r2SCAN+rVV10 run on O5RuW in No. 14 finished: formation energy per atom = -1.79 eV atom⁻¹
DFT (r2SCAN) run on B4Co3La2Ni in No. 21 finished: B_0 = 143 GPa
DFT (r2SCAN) run on In2SrTe6W in No. 2 finished: atomic volume = 41.7 A^3/atom
r2SCAN+rVV10 run on BiO5RhZn2 in No. 47 finished: maximum atomic magnetic moment μ_max = 0.35 μ_B, μ_0M = 0.00 T, abs(P(E_F)) = 0.00 %, magnetic energy difference ΔE = E_other − E_FM (lowest-energy other order) = -8 meV per magnetic atom